DFT results

M'-yttrium tantalate, titanium atom occupying a tantalum lattice site (TiTa) / r2SCAN, against HSE06's band edges / EC − ED: 4.50 eV / acceptor level above the VBM: 1.18 eV / deepest defect transition level, from the nearer of the VBM and CBM: 1.18 eV
2H-silicon carbide, rhodium atom occupying a silicon lattice site (RhSi) / r2SCAN, against HSE06's band edges / EC − ED: 1.46 eV / acceptor level above the VBM: 2.31 eV / deepest defect transition level, from the nearer of the VBM and CBM: 1.46 eV
galena (lead sulphide), carbon interstitial defect (C_i) / r2SCAN+rVV10, against HSE06's band edges / EC − ED: 0.53 eV / acceptor level above the VBM: 0.70 eV / deepest defect transition level, from the nearer of the VBM and CBM: 0.28 eV
realgar (As4S4) in P21/c, interstitial F / r2SCAN+rVV10, against HSE06's band edges / EC − ED: 1.40 eV / acceptor level above the VBM: 0.89 eV / deepest defect transition level, from the nearer of the VBM and CBM: 0.89 eV
Ag2S3 in Fdd2, antimony atom occupying a sulfur lattice site (SbS) / r2SCAN+rVV10, against HSE06's band edges / EC − ED: 1.54 eV / acceptor level above the VBM: 0.37 eV / deepest defect transition level, from the nearer of the VBM and CBM: 0.37 eV / defect-related photoluminescence (PL) peak energy: 1.18 eV / defect capture barrier Eb (classical): 2.18 eV
O8SnZr3 in P-43m, magnesium interstitial defect (Mg_i) / r2SCAN, against HSE06's band edges / EC − ED: 1.24 eV / acceptor level above the VBM: 4.53 eV / deepest defect transition level, from the nearer of the VBM and CBM: 1.24 eV
vanadia in C2/m, chromium atom occupying a vanadium lattice site (Cr_V) / r2SCAN+rVV10, against HSE06's band edges / EC − ED: 1.74 eV / acceptor level above the VBM: 3.00 eV / deepest defect transition level, from the nearer of the VBM and CBM: 1.40 eV
β-silver metavanadate in Cm, rhodium atom occupying a vanadium lattice site (Rh_V) / r2SCAN, against HSE06's band edges / EC − ED: 1.77 eV / acceptor level above the VBM: 1.64 eV / deepest defect transition level, from the nearer of the VBM and CBM: 1.21 eV
zinc-blende BeS in F-43m, In on Be's site / r2SCAN, against HSE06's band edges / EC − ED: 0.58 eV / deepest defect transition level, from the nearer of the VBM and CBM: 0.58 eV
Bi12O20Sn in I23, nickel atom occupying a bismuth lattice site (NiBi) / r2SCAN, against HSE06's band edges / EC − ED: 2.82 eV / acceptor level above the VBM: 1.08 eV / deepest defect transition level, from the nearer of the VBM and CBM: 1.08 eV
Bi4SiSe7 in P-3m1, interstitial Mg / a hydrogen-like model (on r2SCAN+rVV10's band mass) (remark: a hydrogen-like estimate) / EC − ED: 0.00 eV / deepest defect transition level, from the nearer of the VBM and CBM: 0.00 eV
Ti9SnO20 in C2/m, Co on Ti's site / r2SCAN, against HSE06's band edges / EC − ED: 2.87 eV / deepest-level depth for Co: 1.43 eV / acceptor level above the VBM: 1.08 eV